Calculated properties

Rb2AgNbO4 in I-42m by HSE06 → me* 0.59 m_e
HfPtS3Te in P3m1 by r²SCAN+D3(BJ) → me* 0.64 m_e
Ba2CaSe3 in P-3m1 by LDA → me* 0.37 m_e
RbZnP in P63/mmc by WC → me* 0.13 m_e
Mg4TaNbN6 in Cm by HSE06 → me* 0.85 m_e
TlSbF6 in C2/m by PBEsol (remark: doubtful) → me* 1.02 m_e
Rb2AuAs in Cmcm by HSE06 → me* 0.40 m_e
YNaSTe in Cmmm by PBEsol → me* 0.32 m_e
LiYPdSi in F-43m by BEEF-vdW → me* 0.45 m_e
NaAu2Cl3 in I4/mmm by PBEsol → me* 0.36 m_e
InGa2Al3P6 in P3m1 by r2SCAN (remark: doubtful) → me* 0.21 m_e
Zn3Al2O6 in R3m by PBEsol → me* 0.28 m_e
AlGe2Sb in I-42d by LDA → me* 0.13 m_e
Ga2In2BN5 in Imm2 by TASK → me* 0.17 m_e
InB4N5 in Imm2 by HSE06 → me* 0.48 m_e
SrSnSe2 in Cm by PBEsol (remark: doubtful: the gap is so narrow that the bands may be inverted) → me* 0.14 m_e